Q: What does r2SCAN give for a V_I^{0} center (site 2 of 4) in a sheet of ZrTiI4 (36-atom cell)?
A: The height between the outermost atoms is 4.370 Å, the mean outward shift of the defect site's first shell of neighbours is -0.054 Å and the largest shift of a host atom is 0.169 Å.

Task: estimate the HSE06 result for a V_S^{0} center (site 2 of 5) in a sheet of WMo2S5Te (27-atom cell).
Answer: height between the outermost atoms 3.524 Å, mean outward shift of the defect site's first shell of neighbours -0.021 Å and largest shift of a host atom 0.069 Å

Task: estimate the PBEsol result for a (100) film of SrS3 (about 13 Å thick, with O for the outermost S) (remark: doubtful: the cells may differ in a second way, such as a distortion that only some of them made, so their differences needn't come from the stated change).
Answer: height between the outermost atoms 11.61 Å

Task: estimate the r²SCAN+rVV10 result for a 2D form of HfSnPtS6 in No. 149 (4 layers) (remark: doubtful: the cell may not be fully relaxed).
Answer: height between the outermost atoms 20.68 Å and mean spacing of the layers 5.948 Å

Q: What does r2SCAN give for a Te_Pd^{0} center (12-fold site) in a sheet of Pd5SnTe2 (32-atom cell)?
A: The height between the outermost atoms is 7.460 Å, the mean outward shift of the defect site's first shell of neighbours is 0.078 Å and the largest shift of a host atom is 0.167 Å.

Q: What does HSE06 give for a V_W^{0} center (12-fold site) in a sheet of WSTe (36-atom cell)?
A: The height between the outermost atoms is 3.707 Å and the largest shift of a host atom is 0.246 Å.

Q: What does r2SCAN give for a neutral Se vacancy (site 1 of 3) in a sheet of HfZrSSe3 (48-atom cell)?
A: The height between the outermost atoms is 3.350 Å, the mean outward shift of the defect site's first shell of neighbours is 0.395 Å and the largest shift of a host atom is 0.406 Å.

Q: What does r2SCAN give for a V_Te^{0} center (site 1 of 3) in a sheet of WMoSeTe3 (36-atom cell)?
A: The height between the outermost atoms is 3.875 Å, the mean outward shift of the defect site's first shell of neighbours is -0.092 Å and the largest shift of a host atom is 0.199 Å.

Q: What does r2SCAN give for a V_Cd^{0} center in a sheet of CdI2 (cadmium iodide) (36-atom cell)?
A: The height between the outermost atoms is 3.490 Å, the mean outward shift of the defect site's first shell of neighbours is 0.066 Å and the largest shift of a host atom is 0.082 Å.

Q: What does HSE06+D3 give for a 2D form of CuC4N2H4Cl2 in No. 12 (1 layer)?
A: The height between the outermost atoms is 3.997 Å, the lattice constant a is 3.732 Å and the lattice constant b is 6.813 Å.

Q: What does HSE06 give for a V_Se^{0} center in a sheet of PtSe2Br2 (20-atom cell)?
A: The height between the outermost atoms is 4.710 Å, the mean outward shift of the defect site's first shell of neighbours is -0.023 Å and the largest shift of a host atom is 0.316 Å.

Q: What does HSE06 give for a Vac_I^{0} center (next to 2 Mg and 1 V) in a sheet of MgVI4 (36-atom cell)?
A: The height between the outermost atoms is 3.353 Å, the mean outward shift of the defect site's first shell of neighbours is 0.055 Å and the largest shift of a host atom is 0.149 Å.

Q: What does r2SCAN give for a neutral Te-on-Cl antisite in a sheet of SbTeCl (36-atom cell)?
A: The height between the outermost atoms is 3.590 Å, the mean outward shift of the defect site's first shell of neighbours is -0.012 Å and the largest shift of a host atom is 0.165 Å.

Q: What does PBEsol give for a (010) slab of HCdOF (about 11 Å thick (on the ordered crystal's own axes), with Cl for the outermost F)?
A: The height between the outermost atoms is 10.97 Å.

Q: What does r²SCAN+D3(BJ) give for a 2D form of kaolinite H4Al2Si2O9 (1 layer)?
A: The height between the outermost atoms is 5.258 Å, the lattice constant a is 5.114 Å and the lattice constant b is 8.856 Å.

Q: What does r2SCAN give for a Te_Se center (2-fold site) in a sheet of WSnS2Se2 (25% Te)?
A: The height between the outermost atoms is 3.383 Å, the mean distance from the doped site to its 2 nearest neighbours is 2.766 Å and the change in area per atom is 2.534 %.

Q: What does rVV10 give for a 2D form of HfTiPt2Se8 in No. 5 (1 layer)?
A: The height between the outermost atoms is 3.353 Å, the lattice constant a is 6.421 Å and the lattice constant b is 7.163 Å.

Q: What does r2SCAN give for a V_Ni^{0} center (next to 4 Se and 2 Te) in a sheet of Ni2TeSe3 (36-atom cell)?
A: The height between the outermost atoms is 3.140 Å, the mean outward shift of the defect site's first shell of neighbours is -0.138 Å and the largest shift of a host atom is 2.049 Å.

Task: estimate the r2SCAN result for a V_F^{0} center (site 2 of 2) in a sheet of ReOF2 (32-atom cell).
Answer: height between the outermost atoms 4.863 Å, mean outward shift of the defect site's first shell of neighbours 0.459 Å and largest shift of a host atom 0.494 Å

Q: What does PBEsol give for a Hf_V^{0} center in a sheet of HfTiV2Se8 (36-atom cell) (remark: doubtful)?
A: The height between the outermost atoms is 3.296 Å, the mean outward shift of the defect site's first shell of neighbours is 0.122 Å and the largest shift of a host atom is 0.138 Å.

Q: What does r2SCAN give for a neutral Ti vacancy in a sheet of ZrTi2Sn2Se10 (30-atom cell)?
A: The height between the outermost atoms is 3.743 Å.

Task: estimate the r2SCAN result for Sn substituting for Ga in a sheet of Ni3GaTe2 (25% Sn).
Answer: height between the outermost atoms 5.010 Å, mean distance from the doped site to its 3 nearest neighbours 2.403 Å and change in area per atom 1.954 %

Q: What does r2SCAN give for a V_Ca^{0} center in a sheet of Ca2MnBr6 (27-atom cell)?
A: The height between the outermost atoms is 3.758 Å, the mean outward shift of the defect site's first shell of neighbours is 0.177 Å and the largest shift of a host atom is 0.746 Å.

Task: estimate the r2SCAN result for a Zr_Te^{0} center (next to 2 Ti and 1 Zr) in a sheet of Zr2TiTe6 (27-atom cell).
Answer: height between the outermost atoms 3.667 Å, mean outward shift of the defect site's first shell of neighbours 0.263 Å and largest shift of a host atom 0.423 Å

Q: What does r2SCAN give for a Sb_Se center (3-fold site) in a sheet of ZrSe3 (zirconium triselenide) (4.17% Sb)?
A: The height between the outermost atoms is 6.966 Å, the mean distance from the doped site to its nearest neighbour is 2.550 Å and the change in area per atom is -2.561 %.

Task: estimate the PBEsol result for a Sn_Ti^{0} center in a sheet of SnTiO3 (30-atom cell).
Answer: height between the outermost atoms 4.428 Å, mean outward shift of the defect site's first shell of neighbours 0.097 Å and largest shift of a host atom 0.098 Å

Q: What does r2SCAN give for a V_Ag^{0} center in a sheet of Ag2MoBr6 (36-atom cell)?
A: The height between the outermost atoms is 3.123 Å, the mean outward shift of the defect site's first shell of neighbours is -0.001 Å and the largest shift of a host atom is 0.100 Å.

Task: estimate the PBEsol result for a vanadium dopant on a tantalum site in a sheet of Hf2TaS3Se3 (14.3% V).
Answer: height between the outermost atoms 3.117 Å, mean distance from the doped site to its 6 nearest neighbours 2.510 Å and change in area per atom 0.282 %

Task: estimate the r2SCAN result for a neutral Ga vacancy (site 1 of 3) in a sheet of InGa3Se4 (32-atom cell).
Answer: height between the outermost atoms 5.075 Å, mean outward shift of the defect site's first shell of neighbours -0.553 Å and largest shift of a host atom 1.192 Å

Task: estimate the PBEsol result for a V_Mo^{0} center (next to 3 Se and 3 Te) in a sheet of ZrMo2Se4Te2 (27-atom cell).
Answer: height between the outermost atoms 3.970 Å, mean outward shift of the defect site's first shell of neighbours -0.092 Å and largest shift of a host atom 0.634 Å

Q: What does r²SCAN+rVV10 give for a 2D form of beta-H2CoO2 (4 layers)?
A: The height between the outermost atoms is 17.65 Å and the mean spacing of the layers is 4.538 Å.

Q: What does r2SCAN give for a V_Ga^{0} center (site 4 of 5) in a sheet of InGa5TeSe5 (36-atom cell)?
A: The height between the outermost atoms is 5.155 Å, the mean outward shift of the defect site's first shell of neighbours is 0.160 Å and the largest shift of a host atom is 0.780 Å.